According to HSE06 on r2SCAN geometries, the recoil ejection of H from the surface of H-covered Si(111) (one H on each first-layer Si) after incorporating 2.6 HF units per nm² of surface (kick along the outward normal to the H atom, which has 1 H-Si bond to the surface and lies 1.44 Å below the highest atom, 1.15 nm² cell at 0 K) (remark: the same calculation in r2SCAN missed its lab check on differences between elements' cohesive energies) has an energy required to fully detach neutral H without re-optimisation of any atomic positions of 3.62 eV.
According to DFT-r2SCAN, an O atom (bonded to 3 In and 1 Zn at 1.98 to 2.32 Å) in underdense amorphous InGaZnO₄ of density 5.53 g/cm³ (defect-free, quenched sample 4) (remark: such values missed their lab check; a learned potential made the glass) has an oxygen-17 quadrupolar coupling C_Q of -2.46 MHz and a quadrupolar asymmetry parameter η_Q of 0.49.
According to B3LYP-D4/C-PCM, the first transition state in the aqueous oxidation of the Ge-H bond of GeF3-H by H2O2 (3 further explicit waters, etchant at 1 mol/L, multistep oxidation; at this point: 2 Ge-O bonds form) has a Ge-H bond distance (bond to the leaving group) of 1.518 Å, an unsigned wavenumber of the imaginary mode of 95 cm-1, a d(Ge–O) of the forming bond of 2.590 Å and a ∠(forming bond, bond to LG) of 178 deg.
According to transition-state theory on r2SCAN+rVV10, the reaction [C4H9S]* + Mo(NtBu)2(NMe2)2 → NMe2* + [C4H9S]Mo(NtBu)2(NMe2) (Mo(NtBu)2(NMe2)2 = bis(tert-butylimido)bis(dimethylamido)molybdenum) at a full inhibitor layer of butanethiol (bound by BuSH → C4H9S* + ½ H2; 5.9 per nm²) on bare Mo(110) (1.54 nm² cell, gas at 10 Pa) (remark: not checked against measurements; a surface atom is drawn up, over an unknown barrier; an inhibitor lifts off the surface, over an unknown barrier; from a constrained structure, not a true saddle; the final products' energy is unknown; with estimated vibrations) has a log10 of the site-normalized net reaction rate in s⁻¹ at 150 °C, with competing channels neglected of -98.5, a log10 of the site-normalized net reaction rate in s⁻¹ at 250 °C, with competing channels neglected of -80.9 and a log10 of the site-normalized net reaction rate in s⁻¹ at 350 °C, with competing channels neglected of -68.9.
At the RPBE on rescaled r2SCAN geometries level, a free-standing (100) nanofilm (thickness 3.01 nm) of W (tungsten) [Im3̄m] (19 atomic layers) (remark: not checked against measurements) shows an E − E_bulk per atom at 0 K of 0.258 eV per atom and an excess energy normalized by the nominal surface area at 0 K of 3.84 J m-2.
According to PBEsol on HSE06 geometries, Pb_Si in quartz (silica) [P3₂21] (charge +1, spin 1/2, about C1 symmetry, nucleus: Pb with 4 O at 1.97 to 2.21 Å, part of the defect, 2.21 Å from the atom with the most spin) (remark: HSE06, which gave the structure, may spread the hole too far; the isotropic part lacks core polarization) has an isotropic ²⁰⁷Pb hyperfine coupling a of -189 MHz and an axial ²⁰⁷Pb hyperfine coupling b (A∥ = a + 2b) of -9.91 MHz.
According to ωB97X-D3(BJ), the gas-phase reaction H2O + cyclo[OSiH2OSiH2] → HOSiH2OSiH2OH (second reactant: a molecular model of a siloxane ring of two Si; surface modeled: silica) has a hydrogen–oxygen distance across the broken bond in the product of 3.76 Å, a BO_Mayer(H–O) of the broken bond in the product of 0.00, a H-O distance in the product (new bond) of 0.96 Å, a BO_Mayer(H–O) of the new bond in the product of 0.94, a Si-O distance in the product (new bond) of 1.64 Å and a BO_Mayer(Si–O) of the new bond in the product of 1.21.
According to B2GP-PLYP-D3(BJ)//ωB97X-D3(BJ), the gas-phase ion-pair formation e⁻ + Si(O)HBr → Si(O)H⁺ (rearranged) + Br⁻ + e⁻ (remark: not checked against measurements) has a 0 K thermochemical limit for the reaction of 6.77 eV.
According to r2SCAN+rVV10, a vacuum-separated Hf₀.₅Zr₀.₅O₂ (111) slab containing 5 cation layers and constructed from the monoclinic structure (space group P21/c) (Hf and Zr in alternate planes, with 2 H2O taken up on each face per 49 Å² cell) (remark: not checked against measurements; sensitive to the arrangement of H; the k-mesh can miss a band edge) has an ionisation potential referenced to the higher of the two faces' vacuum levels of 6.85 eV, an IE (lower-E_vac face) of 6.81 eV, a χ (face with higher E_vac) of 2.46 eV, an electron affinity E_ea of the termination with the lower vacuum energy of 2.42 eV and a calculated E_gap (counting any surface states) of 4.39 eV.
According to RPBE on rescaled r2SCAN geometries, Hᵢ in Al (aluminum) [Fm3̄m] (under 1 bar of H2, if no compound forms) has a log10 of the hydrogen solubility (atoms per host atom) at 100 °C of -15.6, a log10 of the hydrogen solubility (atoms per host atom) at 400 °C of -10.0 and a log10 of the hydrogen solubility (atoms per host atom) at 800 °C of -7.3.
At the DFT-r2SCAN level, Al-doped polar orthorhombic ZrO₂ (Pca2₁) with Al on 6.25% of cation sites and charge-compensating vacancies on 1.56% of O sites ((111) film at +1% biaxial strain, one quasi-random Zr30Al2O63 cell) (remark: not checked against measurements) shows an a lattice parameter of 5.307 Å, a cell parameter b of 5.067 Å and a unit-cell edge c of 5.087 Å.
According to r2SCAN+rVV10, isolated Ca atom on defective free-standing ML 1H-MoSe₂ (one V_Se, upper Se sublayer) (where it lands from below) has a q_Bader(Ca) of 1.48 e, a Hirshfeld magnetic moment of Ca of 0.00 Bohr magnetons, a total magnetic moment of 2 Bohr magnetons, a d_min(Ca–Se) of 2.71 Å and a d_min(Ca–Mo) of 3.40 Å.
According to r2SCAN-D4//ωB97X-D3(BJ), gaseous RuH2(CO)3 (name: tricarbonyldihydridoruthenium) (remark: not checked against measurements) has a vertical ionisation energy (VIE) of 9.50 eV, an IP_ad (cation rearranges during geometry optimization) of 8.07 eV, a vertical electron affinity of 1.53 eV, an electron affinity E(optimized neutral) − E(optimized anion) of 1.88 eV and a VDE of the anion of 2.04 eV.
According to DFT-r2SCAN, Sb_Ga in beta-gallium oxide (octahedral Ga site, neutral) has a Sb displacement from the ideal lattice site of 0.10 Å.
According to RPBE on rescaled r2SCAN geometries, an isolated [001] wire in vacuum, 0.62 nm in diameter, of RhSi (rhodium silicide) [Pnma] (14 atoms per repeat, as Rh7Si7, 300 K, current along the wire) (remark: not checked against measurements) has a ballistic conductance of 1.03 G₀, a ballistic conductance per unit cross-sectional area of 0.260 ×10¹⁵ S/m², a ballistic conductance per unit area normalised by its bulk value of 1.14 and a conductivity relative to bulk at the same constant relaxation time of 1.59.
At the DD-RSH-CAM level, Kᵢ in CuAu-I Ga₀.₅Al₀.₅As (an ordered alloy) (remark: this charge state isn't settled) shows a nearest-neighbour K–As distance, charge state -1 of 2.87 Å.